Calculations on an I atom (bonded to Hf; one of 2 alike) of intact adsorbed HfI4 on clean Si(100)-p(2×2) with buckled dimers (at a coverage of 0.85/nm²) with r2SCAN on r2SCAN+rVV10 geometries yield a Bader charge on I in the ground state of -0.52 e, a Bader charge on core-ionised I, counting the hole's positive charge of 0.09 e and a Bader electron gain ΔN of the adsorbate in response to core ionization (overestimates the transferred charge) of 0.37.